Simulation summary

Task: estimate the MACE-MPA-0 (machine-learned potential) result for IrCo<sub>2</sub> [P-3m1].
Answer: atomic volume 12.4 Å³/atom

Q: What does PET-OMat-S (machine-learned potential) give for CoNiIn<sub>12</sub> [I4/mmm] (under biaxial strain of -1.5% in the (110) plane)?
A: The atomic volume is 23.9 Å³/atom.

Q: What does HSE06+D3 give for SO2 [P21]?
A: The minimum first-shell coordination distance d<sub>min</sub> of O is 1.423 Å and the maximum first-shell O–neighbour separation r<sub>max</sub> is 1.423 Å.

Q: What does r2SCAN meta-GGA give for Hf<sub>2</sub>CoNiSi<sub>4</sub> [Pm]?
A: The atomic volume is 13.7 Å³/atom.